Computed values

crystal  case  functional  remark  result
clean (0001) surface of ruthenium  reaction [C4H9S]* + HfCp(NMe2)3 → NMe2* + [C4H9S]Hf(C5H5)(NMe2)2 (HfCp(NMe2)3 = (cyclopentadienyl)tris(dimethylamido)hafnium) at a full inhibitor layer of butanethiol (bound by BuSH → C4H9S* + ½ H2; 5.7 per nm²), 1.57 nm² of surface per supercell  rev-vdW-DF2//r2SCAN+rVV10  not checked against measurements; a structure isn't fully relaxed; a surface atom is drawn up, over an unknown barrier; an inhibitor lifts off the surface, over an unknown barrier; from a constrained structure, not a true saddle  transition-state energy (relative to the separated reactants) 6.05 eV; activation barrier (from the adsorbed state) 6.64 eV
bare Cu(111)  reaction MoO2Cl2 → MoO2Cl* + Cl* at a full inhibitor layer of 3-hexyne (bound by hexyne → C6H9* + ½ H2; 2.7 per nm²), less one molecule per cell,, 1.48 nm² cell  rev-vdW-DF2//r2SCAN+rVV10  not checked against measurements; from a constrained structure, not a true saddle; the inhibitors move aside, over an unknown barrier  transition-state energy (relative to the separated reactants) -1.34 eV; shift of the transition-state energy by the inhibitor (inhibited less uninhibited surface, each at its best site) -0.59 eV
amorphous SiO$_2$ film surface with an areal OH density of 4.1/nm²  reaction [C2F3O2]* + MoO2Cl2 → Cl* + [C2F3O2]MoO2Cl at a full inhibitor layer of CF3COOH (bound by CF3COOH + OH* → C2O2F3* + H2O; 3.4 per nm²), less one molecule per cell,, 1.45 nm² of surface per supercell  optB88-vdW//r2SCAN+rVV10  not checked against measurements; an unconfirmed saddle; one patch of a glass that a learned potential made; the slab has a lower form  transition-state energy (relative to the separated reactants) 0.75 eV; activation barrier (from the adsorbed state) 1.54 eV
clean (110) surface of tungsten  reaction AlMe2(OiPr) → AlMe(OiPr)* + Me* (AlMe2(OiPr) = isopropoxodimethylaluminium) at a full inhibitor layer of bis(dimethylamino)dimethylsilane (bound by SiMe2(NMe2)2 → SiC4H12N* + C2H6N*; 1.3 per nm²), 1.48 nm² of surface per supercell  r2SCAN+rVV10  not checked against measurements; from a constrained structure, not a true saddle; the inhibitors move aside, over an unknown barrier; the top may be a constrained point on the way into the layer  transition-state energy (relative to the separated reactants) 0.82 eV; shift of the transition-state energy by the inhibitor (inhibited less uninhibited surface, each at its best site) 3.80 eV
amorphous HfO$_2$ film surface with an areal OH density of 6.7/nm²  reaction MoCl5 → MoCl4* + Cl*, 1.19 nm² of surface per supercell  rev-vdW-DF2//r2SCAN+rVV10  r2SCAN+rVV10 missed its lab check on barriers; one patch of a glass that a learned potential made; other bonds change too  transition-state energy (relative to the separated reactants) -2.16 eV
bare Mo(110)  reaction MoCl5 → MoCl4* + Cl* at a full inhibitor layer of ethanethiol (bound by EtSH → C2H5S* + ½ H2; 5.9 per nm²), 1.54 nm² cell  r2SCAN+rVV10  not checked against measurements; the inhibitors move aside, over an unknown barrier; the top may be a constrained point on the way into the layer  transition-state energy (relative to the separated reactants) -1.26 eV
NH$_2$/NH-terminated amorphous Si$_3$N$_4$ (4.3 NH$_2$/nm², 4.3 NH/nm²)  reaction [C2H3O2]* + Ru(dmpd)2 → dmpd* + [C2H3O2]Ru(dmpd) (Ru(dmpd)2 = bis(2,4-dimethylpentadienyl)ruthenium) at a full inhibitor layer of acetic acid (bound by AcOH + NH2* → C2H3O2* + NH3; 4.3 per nm²), less one molecule per cell,, 1.16 nm² of surface per supercell  r2SCAN+rVV10  not checked against measurements; from a constrained structure, not a true saddle; its edge-sharing tetrahedra may be unusually reactive; one patch of a glass that a learned potential made; the slab has a lower form  transition-state energy (relative to the separated reactants) 3.69 eV; activation barrier (from the adsorbed state) 4.58 eV
clean (0001) surface of cobalt  reaction CoCp2 → C10H9Co* + H* (by C-H scission; CoCp2 = bis(cyclopentadienyl)cobalt) at a full inhibitor layer of (dimethylamino)trimethylsilane (bound by SiMe3(NMe2) → SiC5H14N* + ½ H2; 2.0 per nm²), 1.47 nm² of surface per supercell  rev-vdW-DF2//r2SCAN+rVV10  not checked against measurements; the inhibitors move aside, over an unknown barrier  transition-state energy (relative to the separated reactants) -0.26 eV; shift of the transition-state energy by the inhibitor (inhibited less uninhibited surface, each at its best site) 0.79 eV